DFT results

monoclinic gallium oxide, N_O–Ca_Ga, charge +3, at a 6-fold site of Ga and a 3-fold site of O, C1 symmetry by HSE06 at r2SCAN's lattice → mean distance from N to 2 O neighbours (for the defect's N) 1.340 Å
HfZrO4 (Pc), Mg on Hf's site next to N on O's site, polar orthorhombic phase, Hf and Zr in alternate (001) planes, charge +2, at a 3-fold site of O, C1 symmetry by HSE06 at r2SCAN's lattice → mean distance from N to 2 O neighbours (for the defect's N) 1.339 Å
α-Al2O3 (R-3c), Mg on Al's site next to N on O's site, charge +2, C1 symmetry by RPBE at r2SCAN's lattice → mean distance from N to 2 O neighbours (for the defect's N) 1.503 Å, bond length Mg-O (the shortest at the defect) 1.863 Å
hexagonal La2O3 (P-3m1), N on O's site next to Sr on La's site, charge +3, at a 4-fold site of O, C1 but nearly Cs symmetry by PBEsol at r2SCAN's lattice → mean distance from N to 2 O neighbours (for the defect's N) 1.362 Å